At the r²SCAN level, the (302) surface of SrLu2O4 in Pnma shows a γ_surf of 1.33 J m-2.